{"compound": "a-GaZnO (Ga:Zn = 5:1)", "system": "O atom (bonded to 2 Ga and 1 Zn at 1.85 to 2.02 Å), defect-free, melt-quenched sample 8", "method": "HSE06 on r2SCAN geometries", "remark": "such values missed their lab check; a learned potential made the glass", "quadrupole coupling C_Q of ¹⁷O [MHz]": 5.64}